Computed values

At the rVV10 level, F(i)^{0} in Mo3ReS7Te (P3m1) (36-atom cell) shows a density of electronic states g(E) within roughly 0.4 eV on either side of the Fermi level of 0.150 states/eV per atom.

At the optB88-vdW level, the hafnium zirconium titanium selenide HfZrTiSe6 (P3m1) (remark: doubtful) shows a density of electronic states g(E) within roughly 0.4 eV on either side of the Fermi level of 0.200 states/eV per atom.

At the r2SCAN meta-GGA level, fcc calcium shows a density of electronic states g(E) within roughly 0.4 eV on either side of the Fermi level of 1.059 states/eV per atom.

According to DFT-LDA, Cu(Ni) in platinum nickel germanide PtNiGe (Pmmn) (12.5% Cu) has a density of electronic states g(E) within roughly 0.4 eV on either side of the Fermi level of 0.455 states/eV per atom.

At the r2SCAN meta-GGA level, Nb(Zr) (site 2 of 3) in zirconium titanium nitride Zr2TiN3 (P2/m) (25% Nb) shows a density of electronic states g(E) within roughly 0.4 eV on either side of the Fermi level of 0.392 states/eV per atom.

According to DFT (PBEsol), C(N)^{0} (site 2 of 3) in CN5Zr6 (P2/m) (24-atom cell) has a density of electronic states g(E) within roughly 0.4 eV on either side of the Fermi level of 0.266 states/eV per atom.

At the r2SCAN+rVV10 level, Sb(Se) in palladium diselenide (Pa-3) (1 in 16) shows a density of electronic states g(E) within roughly 0.4 eV on either side of the Fermi level of 0.533 states/eV per atom.

According to DFT (PBE), TiLi intermetallic (Pm-3m) has a density of electronic states g(E) within roughly 0.4 eV on either side of the Fermi level of 1.208 states/eV per atom, a spin polarization near EF of -16.91 % and a maximum spin magnetic moment on a single atom of 0.524 μ_B.

According to DFT-LDA, rutile-type iridium oxide has a density of electronic states g(E) within roughly 0.4 eV on either side of the Fermi level of 0.466 states/eV per atom.

According to DFT (PBE), the platinum lithium silver hydride PtLiAgH2 (C2/c) has a density of electronic states g(E) within roughly 0.4 eV on either side of the Fermi level of 0.102 states/eV per atom.

At the DFT (PBE) level, Ti substituting for V in VW (Cmmm) (12.5% Ti) shows a density of electronic states g(E) within roughly 0.4 eV on either side of the Fermi level of 0.962 states/eV per atom.

According to DFT (PBEsol), Sn(Mo) in CHfMoN (P3m1) (25% Sn) has a density of electronic states g(E) within roughly 0.4 eV on either side of the Fermi level of 0.407 states/eV per atom.

According to PBE+D3(BJ), Nb(Ta) in S3SeTaW (P3m1) (11.1% Nb) (remark: doubtful: the cells may differ in a second way, such as a distortion that only some of them made, so their differences needn't come from the stated change) has a density of electronic states g(E) within roughly 0.4 eV on either side of the Fermi level of 0.322 states/eV per atom.

At the DFT (PBEsol) level, Sc(Zr) in cubic cobalt hexafluorozirconate (1 in 4) shows a density of electronic states g(E) within roughly 0.4 eV on either side of the Fermi level of 0.490 states/eV per atom, a spin polarization near EF of -100 %, a net spin magnetisation per cell of 13 μ_B and a maximum spin magnetic moment on a single atom of 2.699 μ_B.

According to DFT (PBE), a neutral Al vacancy (site 1 of 3) in InAl5 (C2/m) (36-atom cell) has a density of electronic states g(E) within roughly 0.4 eV on either side of the Fermi level of 0.432 states/eV per atom.

According to r2SCAN meta-GGA, Ga(Fe) in FePtPdNi intermetallic (Pmmm) (25% Ga) has a density of electronic states g(E) within roughly 0.4 eV on either side of the Fermi level of 0.590 states/eV per atom, a spin polarization near EF of -51.57 %, a net spin magnetisation per cell of 15.73 μ_B and a maximum spin magnetic moment on a single atom of 3.399 μ_B.